Simulation summary

tantalum nitride (space group Fm-3m), C randomly substituted for N, 2.9 per 100 lattice sites, or 6% of the N sites
functional: PBEsol
remark: the perfect host distorts too
typical distance from C to the nearest C: 3.95 Å
typical distance from C to the nearest N: 2.95 Å
typical distance from C to the nearest Ta: 2.15 Å
typical distance from N to the nearest N: 2.88 Å
typical distance from N to the nearest Ta: 2.18 Å
typical distance from Ta to the nearest Ta: 2.86 Å

nickel monosilicide (space group Pnma), C randomly substituted for Si, 12.0 per 100 lattice sites, or 24% of the Si sites
functional: PBEsol
remark: many defects may have changed form on relaxing; not fully relaxed
typical distance from C to the nearest C: 3.00 Å
typical distance from C to the nearest Si: 2.60 Å
typical distance from C to the nearest Ni: 1.93 Å
typical distance from Si to the nearest Si: 2.60 Å
typical distance from Si to the nearest Ni: 2.26 Å
typical distance from Ni to the nearest Ni: 2.47 Å

NiSi2 (space group Fm-3m), randomly placed C atoms on Si sites, 5.8 per 100 lattice sites, or 9% of the Si sites
functional: PBEsol
remark: many defects may have changed form on relaxing
typical distance from C to the nearest C: 3.33 Å
typical distance from C to the nearest Ni: 2.08 Å
typical distance from C to the nearest Si: 2.13 Å
typical distance from Ni to the nearest Ni: 3.61 Å
typical distance from Ni to the nearest Si: 2.28 Å
typical distance from Si to the nearest Si: 2.60 Å

Mo54Si36C10 in the amorphous state, melt-quenched
functional: PBEsol
remark: a learned potential made the glass
typical distance from C to the nearest C: 3.12 Å
typical distance from C to the nearest Si: 2.75 Å
typical distance from C to the nearest Mo: 2.07 Å
typical distance from Si to the nearest Si: 2.47 Å
typical distance from Si to the nearest Mo: 2.46 Å
typical distance from Mo to the nearest Mo: 2.71 Å

RuAl (space group Pm-3m), randomly placed interstitial C atoms, 2.8 per 100 lattice sites
functional: PBEsol
typical distance from C to the nearest C: 5.45 Å
typical distance from C to the nearest Al: 1.93 Å
typical distance from C to the nearest Ru: 2.02 Å
typical distance from Al to the nearest Al: 2.94 Å
typical distance from Al to the nearest Ru: 2.56 Å
typical distance from Ru to the nearest Ru: 2.93 Å

Ta2N (space group P-3m1), randomly placed C atoms on N sites, 3.0 per 100 lattice sites, or 9% of the N sites
functional: PBEsol
typical distance from C to the nearest C: 4.72 Å
typical distance from C to the nearest N: 3.08 Å
typical distance from C to the nearest Ta: 2.16 Å
typical distance from N to the nearest N: 3.08 Å
typical distance from N to the nearest Ta: 2.16 Å
typical distance from Ta to the nearest Ta: 2.96 Å

tungsten carbide (space group P-6m2), randomly located carbon vacancy defects (V_C), 11.8 per 100 lattice sites, or 24% of the C sites
functional: PBEsol
typical distance from C to the nearest C: 2.81 Å
typical distance from C to the nearest W: 2.15 Å
typical distance from W to the nearest W: 2.79 Å

ruthenium (space group P6_3/mmc), randomly distributed C interstitials, 6.2 per 100 lattice sites
functional: PBEsol
typical distance from C to the nearest C: 3.27 Å
typical distance from C to the nearest Ru: 1.98 Å
typical distance from Ru to the nearest Ru: 2.60 Å